| Formula | Symmetry | Functional | Remark | Result |
|---|---|---|---|---|
| lithium calcium aluminum nitride LiCaAlN2 | P21/c, monoclinic | r2SCAN meta-GGA | - | rms displacement at 298 K (Li, a) 0.090 Å; rms displacement at 298 K (Li, b) 0.111 Å; rms displacement at 298 K (Li, c) 0.091 Å; rms displacement at 298 K (Ca, a) 0.077 Å; rms displacement at 298 K (Ca, b) 0.073 Å; rms displacement at 298 K (Ca, c) 0.069 Å |
| Ba3SrGe2 | Ibam | r2SCAN+SOC | The undoped crystal's own electrons and holes change the coefficient by 10 μV/K or more up to 10¹⁹ per cm³ at 300 K, up to 10¹⁹ at 600 K and up to 10²⁰ at 900 K, and the second set's often at heavier doping and lower temperature too. Those values, of which some even have their sign reversed, hang on the gap, and on giving electrons and holes the same relaxation time. r2SCAN usually makes a gap too narrow. HSE06 gives these bands a gap of 0.24 eV | undoped Seebeck coefficient (c, 300 K) -122 μV/K; undoped Seebeck coefficient (c, 600 K) -65 μV/K; undoped Seebeck coefficient (c, 900 K) -33 μV/K |